{"formula": "wurtzite Al0.75Sc0.25N with O on 6.25% of the anion sites and compensating vacancies on 2.08% of the cation sites", "case": "(0001) film at -3% biaxial strain, one quasi-random Al35Sc12N45O3 cell, uniform polarization reversal through the layered hexagonal structure", "xc": "r2SCAN", "remark": "not checked against measurements", "polarisation switching barrier [meV per formula unit]": 512.3, "ΔE(reversed − initial), same dopant site occupancy [meV per formula unit]": 11.0}
{"formula": "wurtzite-structure AlN with 8.33% of its cation sites occupied by Y", "case": "(0001) film at +3% biaxial strain, one quasi-random Al44Y4N48 cell, lowest unconstrained path found for polarization reversal in 48 formula units", "xc": "r2SCAN", "remark": "not checked against measurements", "polarisation switching barrier [meV per formula unit]": 59.7}
{"formula": "wurtzite Al0.75Sc0.25N with Zr on 6.25% of the cation sites and compensating vacancies on 2.08% of the cation sites", "case": "(0001) film at +2% biaxial strain, one quasi-random Al32Sc12Zr3N48 cell, uniform polarization reversal through the layered hexagonal structure", "xc": "HSE06 on r2SCAN+rVV10 geometries", "remark": "not checked against measurements", "polarisation switching barrier [meV per formula unit]": 101.7}
{"formula": "polar Pca2₁ Hf0.5Zr0.5O2 containing Sr on 3.12% of cation sites together with compensating O-site vacancies on 1.56% of O sites", "case": "(001) film at -3% biaxial strain, one quasi-random Zr16Hf15SrO63 cell, uniform polarization reversal with the polar and spacer layers swapping roles", "xc": "r2SCAN+rVV10", "remark": "not checked against measurements", "polarisation switching barrier [meV per formula unit]": 70.4, "ΔE(reversed − initial), same dopant site occupancy [meV per formula unit]": 31.5, "Psp (half the switching charge along c) [μC cm⁻²]": 58.3}